Calculated properties

At the DFT-HSE06 level, rhombohedral CsTlBr2 (R-3m) shows a theoretical widest gap near the Fermi level of 4.183 eV and a theoretical gap between filled and empty levels of 4.183 eV.

According to DD-r2SCANH, chalcopyrite CuAlSe2 (I-42d) has a theoretical widest gap near the Fermi level of 2.498 eV and a theoretical gap between filled and empty levels of 2.498 eV. In experiments on it, the band gap is 2.67 eV (chalcopyrite).

According to r2SCANh, monoclinic TiC2O6 (P21/c) (remark: doubtful: it relaxed to a cell whose proportions differ from the given one's by over 8%) has a theoretical widest gap near the Fermi level of 3.224 eV and a theoretical gap between filled and empty levels of 3.224 eV.

According to DFT-HSE06, a neutral P monovacancy (next to 2 B) in orthorhombic Ga3BNP3 (Amm2) (32-atom cell) has a theoretical widest gap near the Fermi level of 0.696 eV and a theoretical gap between filled and empty levels of 0.000 eV.